trigonal MnAu$_{3}$Sn$_{4}$ (space group P3m1) | r²SCAN | shear modulus G 16 GPa | E 45 GPa
RbCuSiS3 (space group C2/c) | r2SCAN+rVV10 | shear modulus G 18 GPa | E 47 GPa
Pd6SiTe2 (space group P-62m) | PBEsol | shear modulus G 11 GPa | E 33 GPa
orthorhombic Ni$_{2}$CuP$_{2}$ (space group Cmcm) | r²SCAN | shear modulus G 49 GPa | E 133 GPa